DFT results

BaLa2O4 (space group Cmcm), P substituting for O (next to 2 Ba and 2 La), x_P = 12.5% / r2SCAN+D3(BJ) (remark: doubtful) / net spin magnetic moment per cell: 0.143 μ_B / largest on-site spin moment: 0.099 μ_B
ScTaO4 (space group Pmn21), P substituting for O (site 2 of 4), 1 in 16 / r2SCAN / net spin magnetic moment per cell: 1 μ_B / largest on-site spin moment: 0.505 μ_B
LaTaO4 (space group Cmc21), Te substituting for Ta, x_Te = 12.5% / r2SCAN+D3(BJ) / net spin magnetic moment per cell: 1 μ_B / largest on-site spin moment: 0.145 μ_B
TiS2I2, Cl substituting for S (site 1 of 2) in a sheet, 1/12 substitution / PBEsol / net spin magnetic moment per cell: 1 μ_B / largest on-site spin moment: 0.274 μ_B
alpha-cristobalite SiO2 (space group P41212), Cd substituting for Si, 1/8 substitution / PBEsol+SOC / net spin magnetic moment per cell: 2 μ_B / largest on-site spin moment: 0.401 μ_B / magnitude of the largest atomic orbital magnetic moment: 0.017 μ_B
K3Na3Pt3SbTe5 (space group P1), two widely spaced dopants / PBEsol (remark: doubtful: the moment doesn't fit the electron count, so bands are partly filled on this k-mesh) / net spin magnetic moment per cell: 1.623 μ_B / largest on-site spin moment: 0.181 μ_B
HfZrO4 (space group I41/amd), neutral Zr vacancy, 24-atom cell / WC (remark: doubtful: the moment doesn't fit the electron count, so bands are partly filled on this k-mesh) / net spin magnetic moment per cell: 3.737 μ_B / largest on-site spin moment: 0.410 μ_B
LaSbO4 (space group C2/c), N substituting for O (4-fold site), 1 in 16 / PBEsol / net spin magnetic moment per cell: 1 μ_B / largest on-site spin moment: 0.600 μ_B
Ga5Al3N7P (space group P3m1), Fe substituting for Ga (site 2 of 5), x_Fe = 6.67% / r2SCAN (remark: doubtful: the moment doesn't fit the electron count, so bands are partly filled on this k-mesh) / net spin magnetic moment per cell: 4.434 μ_B / largest on-site spin moment: 3.641 μ_B
NaAu3HfTe4 (space group P-43m), neutral vacant Hf site, 36 atoms per supercell / SCAN+rVV10 (remark: doubtful: the moment doesn't fit the electron count, so bands are partly filled on this k-mesh) / net spin magnetic moment per cell: 1.15 μ_B / largest on-site spin moment: 0.109 μ_B
wurtz-stannite MgCu2SiS4, Ni substituting for Mg, 1/4 substitution / r2SCAN / net spin magnetic moment per cell: 2 μ_B / largest on-site spin moment: 1.289 μ_B
PtGeS2Se (space group C2/m), P substituting for S (2-fold site), x_P = 12.5% / r2SCAN / net spin magnetic moment per cell: 1 μ_B / largest on-site spin moment: 0.449 μ_B
beta-PbO (space group Pbcm), Ir substituting for Pb, 1/16 substitution / HLE17 / net spin magnetic moment per cell: 1 μ_B / largest on-site spin moment: 0.749 μ_B
ordered Li2S0.5Se0.5 (space group P4/mmm), P substituting for S, 1/4 substitution / PBEsol+SOC / net spin magnetic moment per cell: 0.991 μ_B / largest on-site spin moment: 0.283 μ_B / magnitude of the largest atomic orbital magnetic moment: 0.007 μ_B
K3TaNb2O9 (space group Pm), neutral vacant Nb site (site 1 of 2), 30 atoms per supercell / MGGAC (remark: doubtful: the moment doesn't fit the electron count, so bands are partly filled on this k-mesh) / net spin magnetic moment per cell: 4.883 μ_B / largest on-site spin moment: 0.937 μ_B
Al6BP7 (space group R3m), neutral P interstitial, 42-atom cell / DSH (remark: doubtful) / net spin magnetic moment per cell: 0.500 μ_B / largest on-site spin moment: 0.111 μ_B
ordered Cs0.25Rb0.25Li0.5Br (space group Amm2), S substituting for Br (site 2 of 3), 1/16 substitution / r2SCAN+D3(BJ) / net spin magnetic moment per cell: 1 μ_B / largest on-site spin moment: 0.677 μ_B
BiSb5Se3Te6 (space group P3m1), neutral Bi antisite on the Se site (next to 6 Sb), 45 atoms per supercell / optB88-vdW (remark: doubtful) / net spin magnetic moment per cell: 0.497 μ_B / largest on-site spin moment: 0.096 μ_B
reidite (ZrSiO4) (space group I41/a), Ag substituting for Si, 1/4 substitution / TM / net spin magnetic moment per cell: 1 μ_B / largest on-site spin moment: 0.276 μ_B
NaNbO3 (phase Q), neutral vacant O site (site 2 of 4), 40 atoms per supercell / DD-r2SCANH (remark: doubtful) / net spin magnetic moment per cell: 0.000 μ_B
Cs2GeSe3 (space group C2/m), I substituting for Se (site 1 of 3), 1/18 substitution / PBEsol / net spin magnetic moment per cell: 0.997 μ_B / largest on-site spin moment: 0.110 μ_B
KTl (space group P63/mmc), Pb substituting for Tl (site 1 of 2), 1/16 substitution / PBEsol+D3 (remark: doubtful) / net spin magnetic moment per cell: 0.005 μ_B / largest on-site spin moment: 0.001 μ_B
Rb2KNbO4 (space group I-42m), Ca substituting for K, 1/4 substitution / HSE06 (remark: doubtful) / net spin magnetic moment per cell: 0.500 μ_B / largest on-site spin moment: 0.051 μ_B
K3Ta2NbO9 (space group Cmmm), neutral Ta vacancy, 30-atom cell / r2SCAN / net spin magnetic moment per cell: 5 μ_B / largest on-site spin moment: 1.011 μ_B
beta-TeO3, Pd substituting for Te, 1/8 substitution / LDA / net spin magnetic moment per cell: 2 μ_B / largest on-site spin moment: 0.312 μ_B
Cs2NaBiCl6 (space group Fm-3m), S substituting for Cl, 1/18 substitution / r2SCAN+D4 / net spin magnetic moment per cell: 1 μ_B / largest on-site spin moment: 0.739 μ_B
Cs3MnI5 (space group I4/mcm), neutral vacant Cs site (11-fold site), 36 atoms per supercell / PBEsol / net spin magnetic moment per cell: 19 μ_B / largest on-site spin moment: 4.217 μ_B
Cu2CdSiS4 (space group Pmn21), Gd substituting for Cd, 1 in 4 / r2SCAN / net spin magnetic moment per cell: 7.926 μ_B / largest on-site spin moment: 7.272 μ_B
CaTi2O4-type MgCr2O4, neutral vacant O site (next to 4 Cr), 42 atoms per supercell / LDA (remark: not the ground state) / net spin magnetic moment per cell: 36 μ_B / largest on-site spin moment: 3.015 μ_B
Sc2ZnSnN4 (space group Pm), neutral vacant N site (next to 3 Sc and 1 Sn), 32 atoms per supercell / r2SCAN / net spin magnetic moment per cell: 1 μ_B / largest on-site spin moment: 0.069 μ_B
Cd2HgSeTe2 (space group P3m1), neutral Hg vacancy (site 1 of 2), 36-atom cell / r2SCAN (remark: doubtful) / net spin magnetic moment per cell: 0.267 μ_B / largest on-site spin moment: 0.055 μ_B
Mn2FeC6N6 (space group P-31m), neutral vacant Mn site, 30 atoms per supercell / PBEsol / net spin magnetic moment per cell: 3 μ_B / largest on-site spin moment: 4.172 μ_B